First-principles data

formula  symmetry  system  theory  remark  result
C54-TiSi<sub>2</sub>  -  +1.2% uniaxial strain along [100]  HSEsol  -  lowest ω<sub>opt</sub>(Γ) (< 0 if imaginary) 191.4 cm-1
NbPt<sub>2</sub>  Cmcm, orthorhombic  -  DFT (PBEsol)  doubtful: this method may have relaxed the cell to another structure than the given one  lowest ω<sub>opt</sub>(Γ) (< 0 if imaginary) 81.83 cm-1; electron-phonon coupling constant λ 0.396; electronic MFP λ<sub>e</sub> (T = 300 K) 4.925 nm